First-principles data

interstitial H in amorphous In-Ga-Zn oxide (In:Ga:Zn = 1:1:2), 162-atom sample no. 2, Fermi level at the conduction band minimum, against ½H2 / DFT-r2SCAN (remark: a learned potential made the glass; not checked against measurements; includes a lasting rearrangement of the glass) / formation energy E$_f$ at the most favorable site for OH with two neighboring trapped electrons at charge -1: -0.36 eV
oxygen vacancy in amorphous In–Ga–Zn–O (In:Ga:Zn = 2:3:1), simulation cell of 174 atoms, sample ID 7, Fermi level at the conduction band bottom, energies vs. ½O$_2$ / DFT-HSE06 (remark: a learned potential made the glass; not checked against measurements) / defect formation energy at the lowest-energy site, q = +2: 1.99 eV / defect formation energy at the lowest-energy site, q = 0: 2.53 eV